| compound | symmetry | system | functional | remark | result |
|---|---|---|---|---|---|
| quartz (SiO2) | P3_221 | Hf dopant on a Si site paired with Cu at an interstitial site (Hf_Si–Cu_i), charge +2, spin 1/2, about C1 symmetry, nucleus: O with 2 Si at 1.62 to 1.65 Å, 2.61 Å from the atom with the most spin | r2SCAN on HSE06 geometries | in a test radical the isotropic part was over 25% off the all-electron value | isotropic ¹⁷O HFCC -10.9 MHz; electron–nuclear dipolar coupling constant T for ¹⁷O (A∥ = A_iso + 2T) -3.14 MHz |
| H2* → 2 H* on Si-terminated NiSi2(111) at 13.0 Si nm⁻² precoverage | - | A = 1.15 nm² | r2SCAN+rVV10//rev-vdW-DF2 | not checked against measurements | energy change of the surface reaction, each species adsorbed on its own -0.67 eV |
| gaseous GaH(NMe2)2 | - | name: bis(dimethylamido)hydridogallium | binary-encounter-Bethe (BEB) theory on G0W0 levels//ωB97X-D3(BJ) | this method missed its lab check | total electron-impact ionization cross section at the peak 20.8 Å² |
| zinc-blende SiGe | F-43m | Ga on Si's site next to P on Ge's site, an ordered alloy, charge 0, C3v symmetry | RPBE at r2SCAN's lattice | - | mean P–Si distance over 3 neighbors of the defect P atom in a 64-site cell with one k-point 2.329 Å |
| the aqueous cleavage of the Si-N bond of Si(NHSiH3)2(NH2)-NH2 (a cluster model of silicon nitride) by H2F3⁻ | - | 3 further explicit waters, etchant at 1 mol/L, associative path | r2SCAN-D4/SMD//B3LYP-D4 | this method missed its lab check; the change with temperature is unreliable; another path, with a much lower barrier, may be taken instead; a deeper minimum may come first, from which it would be higher; ωB97M-V's Si-N barriers are far below those from measured etch rates | lg(k/s⁻¹) per bond from Eyring theory at 80 °C and c(etchant) = 1 mol/L 9.5 |
| Ga3AlP4 | P-43m | Zr dopant on a Ga site (Zr_Ga), alloy with ordered site occupancies | DD-RSH-CAM | less sure for a partly filled d or f shell; this method missed its lab check | (+/0) CTL above the VBM 1.51 eV; (+/0) CTL below the CBM 0.87 eV |
| a single Mg adatom on Ru(10-10) | - | - | PBEsol | the same calculation in r2SCAN+rVV10 missed its lab check on barriers | minimum activation energy for surface diffusion by hopping 0.119 eV; second-lowest directional hopping barrier for surface diffusion 0.767 eV |
| rutile SnO2 | - | Sb dopant on a Sn site paired with the Sn vacancy (Sb_Sn–V_Sn), charge -2, spin 1/2, about C1 symmetry, nucleus: O with 3 Sn at 2.07 to 2.09 Å, 2.62 Å from the atom with the most spin | HSE06 | not fully relaxed | isotropic ¹⁷O HFCC -13.1 MHz; electron–nuclear dipolar coupling constant T for ¹⁷O (A∥ = A_iso + 2T) -12.0 MHz; e²qQ/h for ¹⁷O 5.82 MHz; ηQ 0.08; spin density integrated over the atom's Voronoi cell 0.064 electrons; Ns↑ − Ns↓ in the atom's PAW sphere 0.002 electrons |